{"formula": "aminated monoclinic HfO2(001), with 3.8 bridging NH2 and 3.8 bridging OH per nm²", "case": "surface Hf atom (bonded to 5 O and N, and to C of the adsorbate; 1.3 Å below the adsorbate-free surface's top heavy atom) beside intact adsorbed CO, coverage 0.95 per nm²", "xc": "HSE06 ΔSCF on r2SCAN+rVV10 geometries", "remark": "its lab check passed, but had no case like this; the surface is metastable, as it has a lower form; less sure for a transition metal in a compound", "Hf 4f7/2 chemical shift referenced to the substrate's own Hf 4f7/2 line [eV]": -0.18}